| crystal | space group | method | lowest optical phonon at the zone centre (negative if imaginary) [cm⁻¹] |
|---|---|---|---|
| zinc germanium nitride | R3m | PET-OMAD-S+D3(BJ) (machine-learned potential) | 117.7 |
| hcp nickel | - | ADP (force field) | 142.7 |